First-principles data

DFT-PBEsol predicts that Ta₃VMn₄Co₈ (Pm3̄m, no. 221) has an energy relative to the composition-weighted average of TaMnCo₂ and VMnCo₂ in their Fm3̄m forms of 2.248 meV/atom, a Poisson's ratio (Voigt–Reuss–Hill average) of 0.317, a longitudinal wave speed cL in a polycrystal of 5.612 km/s, a transverse sound velocity vt of the polycrystalline aggregate of 2.906 km/s and a Debye temperature (elastic) of 419.0 K.